DFT results

PET-OMat-S (machine-learned potential) run on yttrium indium gallium antimonide YInGaSb₃ (C2/m, monoclinic) finished: frequency of the lowest Γ-point optical mode (negative values denote imaginary frequencies) = -35.06 cm-1
DFT (PBE) run on hafnium tin sulfide HfSnS₄, 2D form finished: E_vac − E_VBM = 6.6 eV